Calculations on the (310) surface of Mg3Ni2 (space group P42/mnm, tetragonal) (non-spin-polarized) with r²SCAN yield an E_surf of 1.21 J/m².
With r²SCAN+rVV10, we obtain for Gd3Ir2Te (space group Pmn21, orthorhombic) a bulk modulus B_0 of 91 GPa.
With r²SCAN, we obtain for the (0001) surface of D019 WCo3 (space group P63/mmc, hexagonal) an E_surf of 2.81 J/m².
Calculations on Bi8In3IrTa3SbO28 (space group P1, triclinic) with HSE06 yield a calculated lowest direct bandgap of 2.41 eV, a calculated E_gap with SO coupling of 1.87 eV, a volumetric mass density of 8.86 g/cc and an energy above the lowest-energy combination of other phases of 19 meV atom⁻¹.